{"compound": "Zr2PtS6", "space_group": "P-3m1", "system": "Ga substituting for Pt, 1 in 4", "method": "rVV10", "calculated gap between filled and empty levels [eV]": 0.000}
{"compound": "Sc6Se5S", "space_group": "C2/m, #12", "method": "SevenNet-l3i5 (machine-learned potential)", "bulk modulus [GPa]": 78}